{"compound": "bare Cu(111)", "system": "pentakis(dimethylamido)tantalum adsorbed, 0.88 nm² cell, gas at 10 Pa", "method": "transition-state theory on optB88-vdW//r2SCAN+rVV10", "remark": "not checked against measurements; crowded by its periodic images", "log10 of the equilibrium fractional coverage by the intact molecule, ignoring reactions (250 °C)": -1.6}
{"compound": "orthorhombic Pca2_1 Hf0.5Zr0.5O2 doped with Ge on 3.12% of the cation sites, with uncompensated vacancies on 3.12% of the O sites", "system": "no applied stress, one SQS realization with cell contents Zr16Hf15GeO62", "method": "r2SCAN+rVV10", "remark": "not checked against measurements", "mean static permittivity (at fixed strain)": 23.4, "mean optical permittivity": 5.13, "static permittivity along the long axis a (at fixed strain)": 20.0, "static permittivity along b (at fixed strain)": 25.4, "static permittivity along the polar axis c (at fixed strain)": 24.8}
{"compound": "F substituting for one Ru atom at a depth of 2.1 Å in Al/Ru-terminated RuAl(110)", "system": "F moves off-site on relaxation", "method": "r2SCAN+rVV10 on rescaled rev-vdW-DF2 geometries", "remark": "the same calculation in rev-vdW-DF2 missed its lab check on pure metals; the slab may have a lower magnetic state", "substitution energy (F taken from gaseous HF minus ½ H2, Ru returned to solid Ru) [eV]": 2.03, "segregation energy (from the like site 4.2 Å deep, negative if this site is favored) [eV]": -0.54}
{"compound": "cleavage of the MoOI–I bond in gas-phase MoOI2", "method": "ωB97M-V//ωB97X-D3(BJ)", "remark": "not checked against measurements", "bond dissociation energy at 0 K [eV]": 3.02}
{"compound": "amorphous gallium zinc oxide with an atomic Ga:Zn ratio of 1:1", "system": "Ga atom (bonded to 4 O; 3.58 Å from the defect) at interstitial H (charge -1; as H on metal; nearest metals Zn at 1.7 Å, Zn at 1.8 Å, Ga at 2.5 Å, Zn at 3.1 Å and Ga at 3.3 Å)", "method": "r2SCAN", "remark": "not checked against measurements; a learned potential made the glass; usually not the lowest form at this charge; without the cell's charged background, about 0.2 eV higher per unit of positive charge; with the core hole its sign may differ", "initial-state Ga 1s binding-energy shift (relative to its element's mean in the defect-free film) [eV]": 0.30, "initial-state Ga 1s binding-energy shift (relative to the same atom without the defect) [eV]": -0.02}
{"compound": "layered hexagonal GaN co-doped with 12.5 cat% Ca and 12.5 cat% Ti, held flat", "system": "no applied stress, one SQS realization with cell contents Ga36Ca6Ti6N48", "method": "PBEsol", "remark": "not checked against measurements", "energy relative to the wurtzite phase [meV per formula unit]": 277.4}
{"compound": "undercoordinated Si atom with three O neighbours near the interface in model 3 of SiO2 on Si(001)", "system": "3.6 Å into the amorphous SiO2 from interface 2, total charge 0, reaction: Si• + H2 → Si-H + H", "method": "r2SCAN+rVV10 + transition-state theory with a kT/h prefactor", "remark": "one path at one site in one model; the same calculation in HSE06 missed its lab check", "log10 of the zero-point-corrected forward rate per second (at 125 °C)": 8.5, "log10 of the zero-point-corrected forward rate per second (at 400 °C)": 10.5}
{"compound": "β-Si3N4 (0001) with surface densities of 6.0 nm⁻² for NH2 and 6.0 nm⁻² for NH", "system": "N atom (in C6H18HfN3; bonded to 2 C and Hf; one of 2 alike) of the adsorbed product of the step N-Hf(NEtMe)3* + NH3 → N-Hf(NH2)(NEtMe)2* + HNEtMe (earlier: Hf(NEtMe)4 binds at N-H and loses NEtMe as HNEtMe), adsorbed at an areal density of 0.67/nm²", "method": "r2SCAN+rVV10", "remark": "the product may have lower forms", "bond length N-C [Å]": 1.45, "bond length N-Hf [Å]": 2.05, "height above the adsorbate-free surface's top heavy atom [Å]": 3.0}
{"compound": "monoclinic hafnium(IV) oxide", "system": "lanthanum–hydrogen complex (La_Hf–H_i), charge -1, spin 1/2, about C1 symmetry, nucleus: H with 1 O at 0.98 Å, 1 Hf at 2.37 Å and 1 La at 2.83 Å, part of the defect, 2.37 Å from the atom with the most spin", "method": "DD-PBE0 on HSE06 geometries", "remark": "this charge is never the stable one", "isotropic ¹H hyperfine coupling a [MHz]": 6.64, "axial ¹H hyperfine coupling b (A∥ = a + 2b) [MHz]": 2.19, "net spin on the atom (in its Voronoi cell) [electrons]": 0.012}
{"compound": "a-SiO2 (4.1 OH/nm²)", "system": "butanethiol adsorbed, in-plane cell area 1.45 nm²", "method": "transition-state theory on HSE06-D3(BJ)//r2SCAN+rVV10", "remark": "not checked against measurements; one patch of a glass that a learned potential made; the slab has a lower form", "Arrhenius activation energy of molecular desorption (250 °C) [eV]": 0.91, "log10 of the rate constant of molecular desorption in s⁻¹ (150 °C)": 6.5, "log10 of the rate constant of molecular desorption in s⁻¹ (250 °C)": 8.6, "log10 of the rate constant of molecular desorption in s⁻¹ (350 °C)": 10.0, "log10 of the rate constant of molecular desorption in s⁻¹ (450 °C)": 11.0}
{"compound": "wurtzite BeO", "space_group": "P63mc", "system": "F on O's site next to interstitial H, in its lowest form at each charge", "method": "DD-r2SCAN", "remark": "the pair may not be bound; not checked against measurements", "transition level above valence band (+2/0) [eV]": 5.55, "pressure coefficient of the transition level's height above the valence band (+2/0) [meV/GPa]": 2, "pressure coefficient of the transition level's depth below the conduction band (+2/0) [meV/GPa]": 49}
{"compound": "single gas-phase pair of neutral Rb and Cd atoms", "system": "energetically lowest electronic state obtained", "method": "scalar-relativistic r2SCAN", "energy of the next electron configuration found above the lowest (3.25 Å apart) [eV]": 0.56, "energy of the next electron configuration found above the lowest (3.5 Å apart) [eV]": 0.71}
{"compound": "near-interface oxygen vacancy in the a-HfO2/a-In2O3 stack with 2 Al substituted for 2 Hf next to the vacancy", "system": "within non-crystalline HfO2, 1.0 Å from interface no. 1", "method": "HISS", "remark": "one site in one model; a lower structure may be missing; a hybrid's energy for a metal is a doubtful reference; not checked against measurements", "passivation reaction energy (negative if exothermic) exchanging atoms with fcc Al and hcp Hf (Fermi level at mid-gap of amorphous In2O3) [eV]": 6.83}
{"compound": "Mo(110) surface carrying 7.2 adsorbed nitrogen atoms per nm², with no termination before adsorption", "system": "reaction N(g) → N(surface), 0.84 nm² slab cell", "method": "rev-vdW-DF2//r2SCAN+rVV10", "remark": "r2SCAN+rVV10 missed its lab check", "mean reaction energy (from zero up to this coverage) [eV]": -6.92}
{"compound": "rutile TiO2", "system": "(111) film strained 50% of the way to the lattice of WO2, space group C2/c, the ideal rutile cell's axes a ≤ b", "method": "PBEsol", "remark": "the same calculation in PBEsol on the r2SCAN+rVV10 structure missed its lab check", "optical permittivity along a": 6.72, "optical permittivity along b": 6.72, "optical permittivity along c": 8.46}
{"compound": "gaseous Ta(NtBu)(OH)2", "system": "name: (tert-butylimido)dihydroxotantalum", "method": "r2SCAN-D4//ωB97X-D3(BJ)", "remark": "not checked against measurements", "vertical ionization energy [eV]": 7.47, "adiabatic ionization energy [eV]": 6.84, "vertical electron affinity [eV]": 0.62, "adiabatic electron affinity [eV]": 0.73, "anion vertical detachment energy [eV]": 0.79}
{"compound": "rutile germanium(IV) oxide", "space_group": "#136", "system": "gallium at the germanium position, most stable configuration of each charge state", "method": "HSEsol", "remark": "not checked against measurements", "transition level above valence band (0/-1) [eV]": 0.15, "pressure coefficient of the transition level's height above the valence band (0/-1) [meV/GPa]": -4, "pressure coefficient of the transition level's depth below the conduction band (0/-1) [meV/GPa]": 56}
{"compound": "the reaction WCl5(g) + 9/2 SiH4(g) → WSi2(s) + 5/2 SiCl2(g) + 9 H2(g)", "method": "r2SCAN+rVV10//rev-vdW-DF2", "remark": "this method missed its lab check, putting depositions too far uphill", "electronic reaction energy [eV]": -0.38, "reaction free energy with each gas at 1 bar (200 °C) [eV]": -4.07, "reaction free energy with each gas at 1 bar (300 °C) [eV]": -4.76, "reaction free energy with each gas at 1 bar (400 °C) [eV]": -5.47}
{"compound": "reaction Ru(PhEt)(chd)* + O* → Ru(cyclo[CH2CHCHCHCHCH])(PhEt)* + OH* on Ru(10-15)", "system": "PhEt: ethylbenzene, chd: 1,3-cyclohexadiene", "method": "r2SCAN+rVV10//rev-vdW-DF2", "remark": "this method puts whole depositions too far uphill; a bond is so stretched that an adsorbate may be little more than its pieces", "reaction energy (each species adsorbed separately) [eV]": -0.09}
{"compound": "amorphous oxide with a metal composition of In:Ga:Zn = 2:1:3", "system": "O atom (neighbours Zn at 2.01 Å (which has 4 O), Zn at 2.04 Å (5 O), In at 2.12 Å (5 O), In at 2.15 Å (5 O); 2.12 Å from the defect) at an O vacancy (charge +2; the missing O was bonded to 1 In, 1 Ga and 2 Zn; nearest metals Zn at 1.8 Å, In at 2.1 Å, Zn at 2.5 Å, Ga at 2.7 Å and Zn at 3.1 Å)", "method": "LAK on r2SCAN geometries", "remark": "such values missed their lab check; a learned potential made the glass; includes a lasting rearrangement of the glass", "quadrupole coupling C_Q of ¹⁷O [MHz]": 3.36, "field-gradient asymmetry η": 0.54}
{"compound": "germanium-I", "system": "interstitial gold atom, charge state +1", "method": "PBEsol", "remark": "the host's gap nearly or wholly closes in this functional; rough, as an atom is too loosely held to be harmonic; sensitive to a small gap between the defect's levels", "stretching force constant between Au and Ge (the 6 nearest Ge) [eV/Å²]": 4.4}
{"compound": "gas-phase reaction SiI2(CH3)2 → SiI2CH2 + CH4", "method": "PBE0-D3(BJ)", "remark": "the same calculation in ωB97M-V missed its lab check on main-group barriers", "activation enthalpy at 298 K (one step) [kJ/mol]": 371.5, "activation entropy at 298 K and 1 bar (one step) [J/(mol K)]": 7}
{"compound": "Mo substituting for Si at the coincidence interface of tetragonal MoSi2(110) with Ru(0001)", "system": "interfacial area of 1.24 nm² per antisite, 7:19 surface-cell matching, rotated 4.2°, strains of 1.6% and 1.3% applied to Ru", "method": "PBEsol", "remark": "the same calculation in r2SCAN missed its lab check; an idealized interface, with no sites tried inside the Ru; the conductor would break within itself first", "Rice-Wang change in the work of separation per antisite atom (negative if embrittling) (antisite atom on the MoSi2 fracture surface) [eV]": -0.16}
{"compound": "gas-phase reaction InH2Ph → InH + C6H6", "method": "transition-state theory on CCSD(T)//PBE0-D3(BJ)", "remark": "not checked against measurements", "log10 of the high-pressure rate constant in s⁻¹ (200 °C)": -11.3, "log10 of the high-pressure rate constant in s⁻¹ (300 °C)": -7.0, "log10 of the high-pressure rate constant in s⁻¹ (400 °C)": -3.9}
{"compound": "H-Si(111) surface with each top Si atom singly terminated", "system": "etch step (*Si)GeHF2 + HCl(g) → *SiH + GeHClF2(g) (HCl breaking the last Ge-Si back bond), A_cell = 1.15 nm²", "method": "HSE06-D3(BJ)//r2SCAN+rVV10", "remark": "r2SCAN+rVV10 missed its lab check on barriers", "activation barrier (from the adsorbed state) [eV]": 1.83, "transition-state energy (relative to the separated reactants) [eV]": 1.54, "reverse barrier (from the adsorbed products) [eV]": 1.80}
{"compound": "organosilicate glass (SiCOH) with two methyl groups to three Si (modelled as Si27C18O45H54)", "system": "one triplet O2 molecule, at one cell's bottleneck, centred 1.9 Å from the nearest atom of the undisturbed glass, closest contact O to H 2.31 Å, at the transition state", "method": "r2SCAN+rVV10", "remark": "the glass is a bond-switching model; the search can miss sites where the gas takes an electron or reacts; the gas only turns or shifts at the saddle; the top is approximate, as no saddle converged", "harmonic wavenumber of the guest with the glass held still (highest mode) [cm-1]": 1630, "harmonic wavenumber of the guest with the glass held still (2nd highest mode) [cm-1]": 130, "harmonic wavenumber of the guest with the glass held still (3rd highest mode) [cm-1]": 110, "harmonic wavenumber of the guest with the glass held still (4th highest mode) [cm-1]": 100, "harmonic wavenumber of the guest with the glass held still (5th highest mode) [cm-1]": 80}
{"compound": "InGaZnO4 quenched into the amorphous state at 3 K ps⁻¹", "system": "O atom (neighbours Ga at 1.80 Å (which has 4 O), Zn at 1.94 Å (4 O), Zn at 1.95 Å (4 O)), quenched structure 1, no defects, broadening of 1 eV, energy axis shifted so the ZnO peak matches experiment", "method": "r2SCAN with a full core hole", "remark": "such values missed their lab check; a learned potential made the glass", "onset of the O K-edge absorption (where the cross-section reaches 0.25 Mb) [eV]": 532.25, "centroid of the O K-edge absorption (over 528 to 548 eV) [eV]": 538.68, "peak energy of the O K-edge absorption (1st of 3 peaks) [eV]": 534.2, "peak energy of the O K-edge absorption (2nd of 3 peaks) [eV]": 536.5, "peak energy of the O K-edge absorption (3rd of 3 peaks) [eV]": 545.0}
{"compound": "amorphous silicon nitride with 20 at.% incorporated H (SiN:H, simulated as Si44N62H26)", "system": "reaction Si-H + HF → Si-F + H2 of one molecule with one Si-H bond, lowest of all such bonds tested", "method": "r2SCAN on r2SCAN+rVV10 geometries", "remark": "the same calculation in r2SCAN+rVV10 missed its lab check on reaction energies; the glass is a bond-switching model", "reaction energy (from the free gas and the empty glass, with the by-product removed to the gas, negative if favourable) [eV]": -1.64}
{"compound": "zinc-blende GeSi", "space_group": "F-43m", "system": "Ce on Si's site, with the pure elements as reservoirs", "method": "rev-vdW-DF2 with HSE06 band edges", "remark": "not converged with the cell's size; not checked against measurements", "formation energy with Fermi level in mid gap [eV]": 2.06, "most stable charge with Fermi level in mid gap [e]": -1}
{"compound": "Al substituting for one Ti atom at a depth of 5.1 Å in Si/Ti-terminated Ti5Si3(0001)", "method": "BEEF-vdW on rescaled rev-vdW-DF2 geometries", "remark": "the same calculation in rev-vdW-DF2 missed its lab check on pure metals; run without spin, though it may be magnetic", "substitution energy (Al taken from solid Al, Ti returned to solid Ti) [eV]": 1.25}
{"compound": "gaseous TiCpCl", "system": "name: chloro(cyclopentadienyl)titanium", "method": "ωB97M-V//ωB97X-D3(BJ)", "remark": "a ground state's spin is unsure", "Ti 3d share of the extra electron's orbital in the relaxed anion [%]": 89, "C 2p share of the extra electron's orbital in the relaxed anion [%]": 10, "root-mean-square radius of the extra electron's orbital in the relaxed anion [Å]": 1.4}
{"compound": "one antimony atom on an unsupported, defect-free monolayer of 1T-HfS2", "method": "RPBE on r2SCAN+rVV10 geometries", "remark": "not checked against measurements; may not be converged", "barrier to pass through the sheet from where it lands [eV]": 3.25}